Sr2Ga2Si3O9 [R3]
functional: DFT (r2SCAN)
density: 3.61 g/cm³
energy above competing phases: 194 meV/atom
cohesive energy: 5.67 eV/atom